Computed values

Re2Al [I4/mmm], stoichiometric compound / PBEsol + transition-state theory with r2SCAN vibrations (remark: the same calculation in r2SCAN missed its lab check on diffusion in compounds; a lower path may exist) / Arrhenius activation energy of the c-axis mass-transport diffusion coefficient of Al (not the tracer coefficient) at 300 °C 7.48 eV / log10 D_Al (cm²/s) at 100 °C, ∥ c, net transport, not tracer -98.7 / log10 D_Al (cm²/s) at 300 °C, ∥ c, net transport, not tracer -63.5 / log10 D_Al (cm²/s) at 400 °C, ∥ c, net transport, not tracer -53.7
AuAl [P2_1/m], Al-rich by 0.2 at.%, β = 92° / r2SCAN + transition-state theory with r2SCAN vibrations (remark: this method missed its lab check on diffusion in compounds; a lower path may exist) / Arrhenius activation energy at 300 °C of the net-transport (not tracer) diffusivity of Al (across (001)) 1.97 eV / log10 of the net-transport (not tracer) diffusivity of Al in cm²/s at 100 °C (across (001)) -25.4 / log10 of the net-transport (not tracer) diffusivity of Al in cm²/s at 300 °C (across (001)) -17.6 / log10 of the net-transport (not tracer) diffusivity of Al in cm²/s at 400 °C (across (001)) -15.0 / pre-exponential factor D0 for net-transport (not tracer) diffusion of Al across (001) 0.5 cm²/s / activation volume of the net-transport (not tracer) diffusivity of Al (across (001)) 0.89 atomic volumes
HfAl [Cmcm], 0.2 at.% excess Hf / PBEsol + transition-state theory with r2SCAN vibrations (remark: the same calculation in r2SCAN missed its lab check on diffusion in compounds; a lower path may exist) / Arrhenius activation energy of the a-axis net-transport diffusion coefficient (not the tracer one) of Al at 300 °C 2.66 eV / lg D of Al parallel to a at 100 °C, mass-transport diffusivity rather than tracer diffusivity, D in cm² s⁻¹ -40.0 / lg D of Al parallel to a at 300 °C, mass-transport diffusivity rather than tracer diffusivity, D in cm² s⁻¹ -27.4 / lg D of Al parallel to a at 400 °C, mass-transport diffusivity rather than tracer diffusivity, D in cm² s⁻¹ -23.9
Al3Nb [I4/mmm], Al-rich by 0.2 at.%, D0_22 phase / PBEsol + transition-state theory with r2SCAN vibrations (remark: the same calculation in r2SCAN missed its lab check on diffusion in compounds; leaves out a mechanism that could be faster; a lower path may exist) / Arrhenius activation energy of the basal-plane mass-transport diffusion coefficient of Al (not the tracer coefficient) at 300 °C 3.46 eV / log10 D of Al (D in cm²/s, net transport, not tracer) at 100 °C, perpendicular to the c axis -46.7 / log10 D of Al (D in cm²/s, net transport, not tracer) at 300 °C, perpendicular to the c axis -30.4 / log10 D of Al (D in cm²/s, net transport, not tracer) at 400 °C, perpendicular to the c axis -25.8
Al8Mo3 [C2/m], stoichiometric composition, β = 101° / RPBE + transition-state theory with r2SCAN vibrations (remark: the same calculation in r2SCAN missed its lab check on diffusion in compounds; a lower path may exist) / Arrhenius activation energy of the c-axis mass-transport diffusion coefficient of Al (not the tracer coefficient) at 300 °C 2.94 eV / log10 D_Al (cm²/s) at 100 °C, ∥ c, net transport, not tracer -41.9 / log10 D_Al (cm²/s) at 300 °C, ∥ c, net transport, not tracer -28.0 / log10 D_Al (cm²/s) at 400 °C, ∥ c, net transport, not tracer -24.2
Al5Mo [R-3c], Mo excess of 0.2 at.% / PBEsol + transition-state theory with r2SCAN vibrations (remark: the same calculation in r2SCAN missed its lab check on diffusion in compounds; a lower path may exist) / Arrhenius activation energy of the basal-plane mass-transport diffusion coefficient of Al (not the tracer coefficient) at 300 °C 1.01 eV / log10 D of Al (D in cm²/s, net transport, not tracer) at 100 °C, perpendicular to the c axis -16.1 / log10 D of Al (D in cm²/s, net transport, not tracer) at 300 °C, perpendicular to the c axis -11.4 / log10 D of Al (D in cm²/s, net transport, not tracer) at 400 °C, perpendicular to the c axis -10.0
AuAl2 [Fm-3m], Au excess of 0.2 at.% / RPBE + transition-state theory with r2SCAN vibrations (remark: the same calculation in r2SCAN missed its lab check on diffusion in compounds; a lower path may exist) / activation energy for net-transport (not tracer) diffusion of Al at 300 °C 1.71 eV / log₁₀(D / cm² s⁻¹) for net Al transport at 100 °C (non-tracer) -24.5 / log₁₀(D / cm² s⁻¹) for net Al transport at 300 °C (non-tracer) -16.6 / log₁₀(D / cm² s⁻¹) for net Al transport at 400 °C (non-tracer) -14.4
Al3Zr [I4/mmm], stoichiometric crystal, D023 structure / r2SCAN + transition-state theory with r2SCAN vibrations (remark: this method missed its lab check on diffusion in compounds; a lower path may exist) / Arrhenius activation energy of the c-axis mass-transport diffusion coefficient of Al (not the tracer coefficient) at 300 °C 2.74 eV / log10 D_Al (cm²/s) at 100 °C, ∥ c, net transport, not tracer -38.5 / log10 D_Al (cm²/s) at 300 °C, ∥ c, net transport, not tracer -25.6 / log10 D_Al (cm²/s) at 400 °C, ∥ c, net transport, not tracer -22.0 / D0 of Al for net transport (not tracer), ∥ c 0.04 cm²/s / activation volume for net-transport (non-tracer) diffusion of Al along the c axis 1.04 atomic volumes
Al2Ca [Fd-3m], Al excess of 0.2 at.% / RPBE + transition-state theory with r2SCAN vibrations (remark: the same calculation in r2SCAN missed its lab check on diffusion in compounds; a lower path may exist) / activation energy for net-transport (not tracer) diffusion of Al at 300 °C 2.16 eV / log₁₀(D / cm² s⁻¹) for net Al transport at 100 °C (non-tracer) -27.6 / log₁₀(D / cm² s⁻¹) for net Al transport at 300 °C (non-tracer) -19.9 / log₁₀(D / cm² s⁻¹) for net Al transport at 400 °C (non-tracer) -17.0
Ru2Al3 [I4/mmm], 0.2 at.% excess Ru / RPBE + transition-state theory with r2SCAN vibrations (remark: the same calculation in r2SCAN missed its lab check on diffusion in compounds; a lower path may exist; uses lower magnetic states in which it wasn't relaxed) / Arrhenius activation energy of the c-axis mass-transport diffusion coefficient of Al (not the tracer coefficient) at 300 °C 3.12 eV / log10 D_Al (cm²/s) at 100 °C, ∥ c, net transport, not tracer -43.1 / log10 D_Al (cm²/s) at 300 °C, ∥ c, net transport, not tracer -28.4 / log10 D_Al (cm²/s) at 400 °C, ∥ c, net transport, not tracer -24.3
Cu3Al [Pmmn], stoichiometric crystal, with the a axis shorter than b / RPBE + transition-state theory with r2SCAN vibrations (remark: the same calculation in r2SCAN missed its lab check on diffusion in compounds; leaves out a mechanism that could be faster; a lower path may exist) / Arrhenius activation energy of the c-axis mass-transport diffusion coefficient of Al (not the tracer coefficient) at 300 °C 1.88 eV / log10 D_Al (cm²/s) at 100 °C, ∥ c, net transport, not tracer -27.1 / log10 D_Al (cm²/s) at 300 °C, ∥ c, net transport, not tracer -18.2 / log10 D_Al (cm²/s) at 400 °C, ∥ c, net transport, not tracer -15.7
PtAl [P213], stoichiometric crystal / PBEsol + transition-state theory with r2SCAN vibrations (remark: the same calculation in r2SCAN missed its lab check on diffusion in compounds; a lower path may exist) / activation energy for net-transport (not tracer) diffusion of Al at 300 °C 2.91 eV / log₁₀(D / cm² s⁻¹) for net Al transport at 100 °C (non-tracer) -40.4 / log₁₀(D / cm² s⁻¹) for net Al transport at 300 °C (non-tracer) -26.7 / log₁₀(D / cm² s⁻¹) for net Al transport at 400 °C (non-tracer) -22.9